Computed values

Zn₂CuMg₃Y₃ [#189] by r2SCAN (remark: metallic, and in good metals electrons carry most of the heat) → Wiedemann–Franz estimate of κe at T = 300 K 17 W m-1 K-1, Pugh ratio (K/G) 1.92, longitudinal speed of sound 4.81 km s⁻¹, shear sound velocity 2.67 km s⁻¹, average elastic wave velocity vm 2.97 km s⁻¹, Debye temperature (ΘD) 315 K, minimum lattice contribution to the thermal conductivity 0.71 W m-1 K-1
GaZnHf₄N₂ [#187] by r2SCAN (remark: metallic, and in good metals electrons carry most of the heat) → electronic contribution to the thermal conductivity (WF law, PBEsol, 300 K) 18 W m-1 K-1, Pugh ratio (K/G) 1.55, longitudinal speed of sound 5.07 km s⁻¹, shear sound velocity 2.98 km s⁻¹, average elastic wave velocity vm 3.31 km s⁻¹, Debye temperature (ΘD) 395 K, minimum lattice contribution to the thermal conductivity 0.99 W m-1 K-1
AuPt₅ [#123] by r2SCAN (remark: metallic, and in good metals electrons carry most of the heat) → Wiedemann–Franz estimate of κe at T = 300 K 50 W m-1 K-1, Pugh ratio (K/G) 5.31, longitudinal speed of sound 3.82 km s⁻¹, shear sound velocity 1.48 km s⁻¹, average elastic wave velocity vm 1.68 km s⁻¹, Debye temperature (ΘD) 200 K, minimum lattice contribution to the thermal conductivity 0.60 W m-1 K-1
RuZr₆Te₂ [#189] by r2SCAN (remark: metallic, and in good metals electrons carry most of the heat) → Wiedemann–Franz estimate of κe at T = 300 K 12 W m-1 K-1, Pugh ratio (K/G) 2.00, longitudinal speed of sound 5.13 km s⁻¹, shear sound velocity 2.81 km s⁻¹, average elastic wave velocity vm 3.13 km s⁻¹, Debye temperature (ΘD) 334 K, minimum lattice contribution to the thermal conductivity 0.77 W m-1 K-1